Crystal; Case; Functional; ZPE(TS) − ZPE(adsorbed state) [eV]; ΔZPE of the transition state relative to the separated reactants [eV]; ZPE(adsorbed state before reaction) − ZPE(separated reactants) [eV]; Zero-point vibrational contribution to the energy of reaction, with the separated reactants as the zero of energy and the product as the final state [eV]
Si(001)-2×1 with H background coverage around the reaction site and one C surface atom at the nearest like site not bonded to that site; reaction SiHCl3(g) → SiHCl2* + Cl* (dissociative adsorption) at the two atoms of one dimer (bare Si and bare Si), surface cell area 2.36 nm²; r²SCAN+rVV10; -0.01; 0.00; 0.01; 0.02